Calculated properties

Q: What does HSE06 give for rhombohedral Pm2GeCl2 [R-3m] (remark: 4f levels left out)?
A: The calculated least direct gap is 0.83 eV.